formula, space group, functional, result
As2PdRb4S8, P-1, r2SCAN+rVV10 shifted to the HSE06 gap, long-wavelength index of refraction 2.09; high-frequency dielectric constant ε∞ 4.38; refractive index n (λ = 589 nm) 2.19; static electronic birefringence 0.201; birefringence at 589 nm 0.245; V-number 13
C14H17N3O4S, P-1, r2SCAN+rVV10 shifted to the HSE06 gap, long-wavelength index of refraction 1.90; high-frequency dielectric constant ε∞ 3.61; refractive index n (λ = 589 nm) 2.07; static electronic birefringence 0.633; birefringence at 589 nm 0.953; direct-transition absorption onset at α = 1 × 10⁴ cm⁻¹ 2.89 eV
Ac2HLiS3, Immm, r2SCAN shifted to the HSE06 gap, long-wavelength index of refraction 2.42; high-frequency dielectric constant ε∞ 5.86; refractive index n (λ = 589 nm) 2.55; static electronic birefringence 0.083; birefringence at 589 nm 0.098; direct-transition absorption onset at α = 1 × 10⁴ cm⁻¹ 2.98 eV
Ca2Hf3S8, C2/m, r2SCAN shifted to the HSE06 gap, long-wavelength index of refraction 2.48; high-frequency dielectric constant ε∞ 6.13; refractive index n (λ = 589 nm) 2.68; static electronic birefringence 0.106; birefringence at 589 nm 0.160; direct-transition absorption onset at α = 1 × 10⁴ cm⁻¹ 2.68 eV